Computed values

Substitutional Cd on the Ga site in wurtzite GaN (charge -1) was studied in GGA-PBEsol, where its Cd self-force constant along the softest principal axis equals 12.5 eV/Å², its on-site IFC of Cd (intermediate axis) equals 12.5 eV/Å² and its on-site force constant of Cd along the stiffest direction equals 12.7 eV/Å².

Within GGA-PBEsol, the polar Pca2₁ phase of HfO2 with 6.25 cat.% Mg and 12.5 cat.% Ta (stress-free, one quasi-random Hf26Ta4Mg2O64 cell, single domain, axis 1 the long one and 3 along the polarization as counted from fluorite) (remark: not checked against measurements) is found to have a d33 of -2.0 pm/V, a d31 of -4.2 pm/V, a d32 of -1.8 pm/V, a d15 of -3.1 pm/V, a d24 of 7.7 pm/V and a d33,f of a substrate-clamped film along the c axis of -3.71 pm/V.

B33 TiNi (Cmcm) (r2SCAN structure, axes a < c < b) was studied in LAK + Boltzmann transport with a constant mean free path (remark: not checked against measurements), where its transverse Lorentz-force magnetoresistance Δρ/ρ (mean over three axes, B × MFP = 100 T nm) equals 1.1 %, its transverse Lorentz-force magnetoresistance Δρ/ρ (mean over three axes, B × MFP = 1000 T nm) equals 38 %, its longitudinal orbital MR ratio [ρ(B) − ρ(0)]/ρ(0) at Bℓ = 100 T nm, three-axis mean equals 0.46 % and its longitudinal orbital MR ratio [ρ(B) − ρ(0)]/ρ(0) at Bℓ = 1000 T nm, three-axis mean equals 8.1 %.

Within a collision-limit estimate on ωB97M-V//PBE0-D3(BJ), the gas-phase reaction ZrCp2Cl2 → ZrCp2Cl + Cl (remark: not checked against measurements) is found to have an upper bound on log10(k∞/s⁻¹) at 200 °C of -29.6, an upper bound on log10(k∞/s⁻¹) at 300 °C of -21.4 and an upper bound on log10(k∞/s⁻¹) at 400 °C of -15.7.

a two-atom system of uncharged He and Sr in free space (lowest electronic state found) was studied in scalar-relativistic r2SCAN, where its energy of the second-lowest electron configuration found relative to the lowest at r = 0.07 Å equals 0.13 eV, its energy of the second-lowest electron configuration found relative to the lowest at r = 0.1 Å equals 0.03 eV, its energy of the second-lowest electron configuration found relative to the lowest at r = 0.125 Å equals 0.32 eV, its energy of the second-lowest electron configuration found relative to the lowest at r = 0.15 Å equals 0.43 eV, its energy of the second-lowest electron configuration found relative to the lowest at r = 0.2 Å equals 0.32 eV and its energy of the second-lowest electron configuration found relative to the lowest at r = 0.25 Å equals 0.15 eV.

gaseous CH2FCN (name: fluoroacetonitrile) was studied in CCSD(T)//ωB97X-D3(BJ), where its vertical IP equals 13.08 eV and its adiabatic ionization energy equals 12.64 eV.

Within B3LYP-D4/C-PCM, the second intermediate in the aqueous cleavage of the Ga-P bond of Ga(OH)2(H2O)-PH2 (a cluster model of GaP) by HF (3 further explicit waters, etchant at 1 mol/L, a path on which the metal first binds the new group; at this point: with the bond whole and a new group other than water on the metal) is found to have a length of the Ga–P bond to the leaving group of 2.688 Å, a new Ga–F bond length of 1.864 Å and an angle θ between the newly formed bond and the bond to the leaving group (LG) of 81 °.

One impact of a neutral 48 eV Ar atom on graphite(0001) (incident along the normal, aimed at a point 0.1 Å from the middle of the widest gap between the top atoms, on a line that passes 1.32 Å from C at the top and 1.36 Å from C at the top, slab at 0 K, depths below the host's highest atom, negative above it) was studied in r2SCAN molecular dynamics (remark: one trajectory, not a mean), where its potential energy change ΔV at 57 fs along the trajectory equals 26.76 eV, its potential energy change ΔV at 74.9 fs along the trajectory equals 22.56 eV, its potential energy change ΔV at 86.1 fs along the trajectory equals 21.81 eV, its potential energy change ΔV at 96.7 fs along the trajectory equals 23.40 eV, its potential energy change ΔV at 107.6 fs along the trajectory equals 23.79 eV and its potential energy change ΔV at 149.7 fs along the trajectory equals 14.52 eV.

Within PBE0-D3(BJ), the gas-phase reaction Mg(mmp)2 → Mg(mmp) + mmp (mmp: 1-methoxy-2-methyl-2-propoxo) (remark: not checked against measurements) is found to have an enthalpy of bond dissociation at 298 K of 459.0 kJ/mol and a ΔS_rxn at 298 K and 1 bar of 217 J/(mol K).

Within r2SCAN + Boltzmann transport with a constant relaxation time, Heusler AlNi2Zr (r2SCAN structure) (remark: this method missed its lab check on Hall coefficients for a constant mean free path; the lattice has imaginary phonons at 295 K in one or more functionals) is found to have an ordinary low-field Hall coefficient RH at 295 K (negative for electrons) of 0.255 ×10⁻¹⁰ m³/C.

Within HSE06 (partly with r2SCAN force constants) + T-matrix and Boltzmann transport, substitutional Zr on the Ga site in zinc blende AsGa (charge +1, no free-carrier scattering, 1e20 defects/cm³) (remark: the same calculation in r2SCAN missed its lab check on dopants that give free carriers; the defect's scattering is probably a little low; from a small supercell, whose images affect the defect strongly) is found to have a mean phonon-defect scattering rate τ⁻¹ at 0.5 THz from the force-constant perturbation VK alone of 0.087 ns⁻¹, a mean phonon-defect scattering rate τ⁻¹ at 1 THz from the force-constant perturbation VK alone of 1.8 ns⁻¹, a mean phonon-defect scattering rate τ⁻¹ at 1.5 THz from the force-constant perturbation VK alone of 16 ns⁻¹, a mean phonon-defect scattering rate τ⁻¹ at 2 THz from the force-constant perturbation VK alone of 100 ns⁻¹, a mean phonon-defect scattering rate τ⁻¹ at 3 THz from the force-constant perturbation VK alone of 43 ns⁻¹ and a mean phonon-defect scattering rate τ⁻¹ at 4 THz from the force-constant perturbation VK alone of 5.0 ns⁻¹.

Within PBE0-D3(BJ)/SMD//B3LYP-D4, the scission of the Si-N bond of Si(NHSiH3)3-NH2 (a Si3N4 model cluster) by OH⁻ in aqueous solution (3 further explicit waters, etchant at 1 mol/L, associative path) (remark: this method missed its lab check) is found to have a complexation free energy at 25 °C (reactant complex minus separated reactants) of 26.1 kJ/mol, a Gibbs free energy of the first transition state (Si-O bond formation) relative to the separated reactants at 25 °C of 57.7 kJ/mol, a relative free energy ΔG of the adduct IM1 at 25 °C (separated reactants taken as zero) of 33.9 kJ/mol, a Gibbs free energy of the second transition state (H transfer) relative to the separated reactants at 25 °C of 34.7 kJ/mol, a relative free energy at 25 °C of the adduct formed as the second intermediate, with the sum of the isolated reactants set to zero of 19.5 kJ/mol and a product-complex free energy at 25 °C, referenced to the free reactants of -48.5 kJ/mol.

Within RPBE ΔSCF on r2SCAN+rVV10 geometries, a C atom (bonded to 3 H and C; one of 4 alike) of intact adsorbed Hf(NEtMe)4 on adsorbate-free Ru(0001) (coverage 0.63 per nm²) (remark: not checked against measurements) is found to have a core-level C 1s binding-energy shift (relative to C bonded to 3 H and C in gaseous Hf(NEtMe)4, after adding the adsorbate-free surface's work function) of -0.52 eV.

Within transition-state theory on CCSD(T)//PBE0-D3(BJ), the gas-phase reaction Nb(NtBu)H(NEt2)2 → Nb(NtBu)(NEt2) + HNEt2 (remark: not checked against measurements; the saddle lies below the separated products; a ground state's spin is unsure; the products need a change of spin) is found to have a log10[k∞(200 °C)/s⁻¹] of -14.8, a log10[k∞(300 °C)/s⁻¹] of -8.6 and a log10[k∞(400 °C)/s⁻¹] of -4.3.

an isolated pair of neutral Ni and Pd atoms (lowest electronic state found, classical scattering by the repulsive part of the potential, by centre-of-mass energy) was studied in scalar-relativistic PBE0 (remark: not checked against measurements), where its elastic momentum-transfer cross section Qm at 100 eV equals 3.98 Å², its elastic momentum-transfer cross section Qm at 300 eV equals 2.52 Å², its elastic momentum-transfer cross section Qm at 1000 eV equals 1.40 Å² and its elastic momentum-transfer cross section Qm at 3000 eV equals 0.768 Å².

the reaction HBr* → Br* + H* on Al-terminated γ-TiAl(110) was studied in r2SCAN+rVV10//rev-vdW-DF2 (remark: the same calculation in rev-vdW-DF2 missed its lab check; the slab's lower magnetic state isn't used), where its activation energy from the adsorbed reactant equals 0.02 eV and its ETS − E(gas-phase reactant) equals -0.25 eV.